Calculated properties

## MgYRh4 (F-43m)
HSE06 results
remark: doubtful: it includes the strain energy of another functional's geometry
formation energy: -0.63 eV/atom